Crystal; Symmetry; Theory; Lowest zone-centre optic mode frequency (negative when imaginary) [cm⁻¹]
tetragonal K2MnI5; #107; PBEsol; 13.28
hexagonal Fe6Ge2P; #189; PBEsol; 67.17
hexagonal MnAl5; #182; PET-OMat-S (machine-learned potential); 134.0
tetragonal MgLaIrGe2; #119; PBEsol; 91.96
orthorhombic ScInN2; #26; PET-OMAD-S (machine-learned potential); 77.34
Ga4AlAs3Sb2; R3m; PBEsol; 35.27
BeHgS2; R3m; PBEsol; 57.86
hexagonal MgIrGe; #189; SevenNet-0 (machine-learned potential); 61.58
tetragonal GdNi4As2; #136; PBEsol; 94.90
Ti6In2O; Fm-3m; PBEsol; 108.6
La3AgAl3Ge2; P-62m; PBEsol; 64.25
trigonal Sc2Ir3Zn; #164; PBEsol; 113.7
orthorhombic Fe5Ni6Cu; #65; EAM (force field); 140.6
tetragonal Pt4PdCu4; #139; PBEsol; 64.01
hexagonal Ti4BiN2S; #187; PBEsol; 73.69
tetragonal YCo2BGe; #107; MACE-MPA-0 (machine-learned potential); 136.1